[HSE12] pyrite-type SiN2, Si-site Ru, 12.5% Ru doping: calculated widest gap near the Fermi level = 2.963 eV, calculated gap between filled and empty levels = 2.030 eV, net spin moment of the cell = 2 μB, largest spin moment on one atom = 1.634 μB